DFT (r2SCAN) run on low-density amorphous InGaZnO4 (4.75 g/cm³), Zn atom (bonded to 4 O; 3.36 Å from the defect) at an O vacancy holding one H (charge -1; as H on metal; the missing O was bonded to 2 In and 1 Ga; nearest metals Ga at 1.9 Å, In at 2.0 Å, In at 2.2 Å, Zn at 3.3 Å and Zn at 3.4 Å) (remark: not checked against measurements; a learned potential made the glass; the structure isn't a minimum in HSE06; metals trap two of the electrons, and in HSE06 such forms are almost never as stable as charge +1; without the cell's charged background, about 0.2 eV higher per unit of positive charge; with the core hole its sign may differ) finished: initial-state zinc 1s core-electron binding energy minus its mean value in the film without defects = -0.31 eV, initial-state Zn 1s core-level shift (CLS) from the same atom's binding energy in the pristine structure = -0.07 eV